Simulation summary

[RPBE] single Al adatom at an A-type step on Al(111) with Co in every other edge site (remark: the same calculation in r2SCAN+rVV10 missed its lab check on barriers; the adatom is metastable, as it's lower once it enters or rearranges the surface; it may sink or react before it hops; the clean slab's structure differs between functionals; the added element's arrangement is assumed): step-descent barrier by hopping, from the upper step edge = 0.380 eV, Eex for descent of the step (from the upper edge) = 0.388 eV
[r2SCAN+rVV10] single W adatom at an A step (with a square microfacet) of Pt(111) (remark: this method missed its lab check on barriers; the adatom is metastable, as it's lower once it enters or rearranges the surface; the slab's magnetism may be an artefact): step-descent barrier by hopping, from the upper step edge = 1.222 eV, Eex for descent of the step (from the upper edge) = 0.017 eV